DFT results

According to PET-OMat-S (machine-learned potential), Hf incorporated on the Ca sublattice (site 2 of 3) in ordered Sr$_{0.375}$Ca$_{0.625}$ (space group No. 65) (1 in every 20 substituted) has an energy of substitution of 2.3 eV.
According to r2SCAN+D3(BJ)-ATM+SOC, I incorporated on the Se sublattice in NaCl-type cadmium selenide (1 in every 16 substituted) (remark: doubtful: it includes the strain energy of another functional's geometry) has an energy of substitution of 0.1 eV.
At the DFT-PBEsol level, Ga incorporated on the B sublattice (4-fold site) in potassium octahydrotriborate (KB$_3$H$_8$) (space group No. 63) (1 in every 12 substituted) shows an energy of substitution of 1.1 eV.
According to PET-OMat-S (machine-learned potential), As incorporated on the C sublattice in CsAgC$_2$ (space group No. 131) (1 in every 16 substituted) has an energy of substitution of 1.5 eV.